formula & symmetry & system & method & result \\
\hline
LaIrGe3 & I4mm & at 4 GPa & LDA (VWN) & density of states within about 0.2 eV of the Fermi level 0.314 states/eV per atom \\
monoclinic Sn5Ge3O8 & Cm, monoclinic & - & PBE0@PBE & theoretical band gap 2.9 eV \\
hexagonal Zr3N & P6322, hexagonal & - & AM05 & density of states within about 0.2 eV of the Fermi level 0.666 states/eV per atom \\
GeC & P3m1 & -3% biaxial strain in the (0001) plane & LDA & hole mass (harmonic mean over directions) 0.507 m_e \\